DFT results

According to DFT (PBEsol), Co2NiFe in No. 139 has a Drude plasma energy (along c) of 6.503 eV, a resistivity times mean free path, ρλ (mean over directions) of 6.073 10⁻¹⁶ Ω m², a resistivity times mean free path, ρλ (in the basal plane) of 6.461 10⁻¹⁶ Ω m² and a resistivity times mean free path, ρλ (along c) of 5.421 10⁻¹⁶ Ω m².
According to SevenNet-l3i5 (machine-learned potential), SrSnI2 in No. 164 has a formation energy of -0.91 eV/atom.
According to rSCAN, HfTiO4 in I-4m2 has a computed smallest direct gap of 2.808 eV.
According to DFT-LDA, In5BN6 in No. 157 (remark: doubtful: the gap is so narrow that the bands may be inverted) has a hole mass (harmonic mean over directions) of 0.134 m_e.